Computed values

Compound	Symmetry	System	Method	Median mean free path of heat carriers [nm]	Median velocity of the phonons responsible for heat conduction [km s⁻¹]	Median relaxation time τ of the heat carriers [ps]
Na4Ga3Si3O12Br	P-43n	at 600 K	r2SCAN	33	2.5	9.2
beta-GeS2	-	absolute temperature 300 K	r²SCAN+rVV10	17	1.5	12
HgGa4As4Se	R3m	at 600 K	r²SCAN+rVV10	7.7	1.8	4.1
CuGaSnSe4	I-4	at 300 K	r²SCAN+rVV10	82	1.9	40